Compound; Symmetry; Functional; Result; experiment
Th2PaGe2; No. 127; r²SCAN; "theoretical density 10.97 g/cm³; formation energy with respect to competing phases 111 meV atom⁻¹; cohesion energy 5.82 eV per atom; total density of states (TDOS) at E_F 0.92 per eV per atom"; -
yavapaiite-type BaGe(PO4)2; C2/m; DFT-LDA; theoretical density 4.43 g/cm³; -
CuScS2; No. 11; r²SCAN; "theoretical density 3.80 g/cm³; formation energy with respect to competing phases 50 meV atom⁻¹; cohesion energy 4.90 eV per atom"; -
Cs2CeS3; No. 36; r2SCAN+rVV10; "theoretical density 3.77 g/cm³; formation energy with respect to competing phases 63 meV atom⁻¹; cohesion energy 4.27 eV per atom"; -
tin(II) sulfide; No. 11; vdW-DF-cx; "theoretical density 5.32 g/cm³; formation energy with respect to competing phases 7 meV atom⁻¹"; SnS (herzenbergite, Pnma): density 5.22 g/cm³
RhReAs2Te2; No. 2; r2SCAN+rVV10; "theoretical density 9.52 g/cm³; cohesion energy 4.52 eV per atom"; -
MoMnB2; No. 38; r²SCAN; "theoretical density 7.49 g/cm³; formation energy with respect to competing phases 8 meV atom⁻¹; cohesion energy 5.80 eV per atom; total density of states (TDOS) at E_F 0.22 per eV per atom"; -
LiPd2H2; No. 139; GGA-PBEsol; "theoretical density 7.79 g/cm³; total density of states (TDOS) at E_F 0.18 per eV per atom"; -